First-principles data

Task: estimate the DFT-HSE06 result for a neutral O self-interstitial in Eu$_3$Sb$_5$O$_{12}$ [I$\bar{4}$3m] (40-atom supercell) (remark: doubtful).
Answer: computed widest gap near the Fermi level 1.848 eV

Q: What does HSE03 give for the (10-10) surface of wurtzite AlAs [P63mc] (10.4 Å film)?
A: The computed smallest direct gap is 2.169 eV.
Experimentally, bulk AlAs (F-43m) has a smallest direct gap of 3.02 eV (300 K).

Task: estimate the DFT-r2SCAN result for Zn$_2$ScInAl$_2$O$_8$ [C2/m].
Answer: mean electron effective mass 0.33 electron masses

Task: estimate the DFT-PBE result for the (001) face of monoclinic GaAlO$_3$ (16.8 Å thick).
Answer: electron affinity 5.54 eV

Task: estimate the HSEsol result for a sheet of ScAlSe3 [P3m1] (1 layer).
Answer: computed band gap 1.84 eV

Q: What does DFT-PBEsol give for the (110) surface of K [Im-3m] (3.7 Å film) (remark: doubtful: the k-mesh, or the interpolation on it, may be too coarse)?
A: The work function is 2.48 eV.
Experimentally, it has a work function of 2.39 eV (single crystal, (110) face).

Task: estimate the PBEsol+D3 result for CaBe$_2$Ge$_2$ (calcium beryllium germanide) [P4/nmm].
Answer: density of states within about 0.2 eV of the Fermi level 0.140 states/eV per atom

Q: What does DFT-PBE give for the (001) surface of Ru2Al3 [I4/mmm] (21.5 Å film)?
A: The work function is 3.30 eV.

Q: What does DFT-PBEsol give for a W atom occupying a Cr lattice site in Ti$_2$CrN$_3$ (titanium chromium nitride) [P$\bar{3}$m1] (substitution level 1/4)?
A: The lattice constant a is 2.964 Å, the lattice constant c is 7.205 Å, the mean distance from the doped site to its 6 nearest neighbours is 2.101 Å and the change in volume per atom is 1.628 %.

Task: estimate the HSE06@PBE result for the (100) face of InCl (indium chloride) [Cmcm] (4.3 Å thick).
Answer: computed band gap 3.29 eV

Task: estimate the DFT-r2SCAN result for a (010)-oriented film of ordered ThSi$_{0.5}$Ge$_{0.5}$ (thickness: approx. 12 Å, indexing: ordered cell, substitution: Lu for outermost Th).
Answer: work function 3.69 eV

Task: estimate the HSEsol result for a neutral vacant N site (site 1 of 5) in Al$_2$B$_3$N$_5$ [Cm] (30-atom supercell) (remark: doubtful).
Answer: net spin moment of the cell 0.000 μB and largest spin moment on one atom 0.000 μB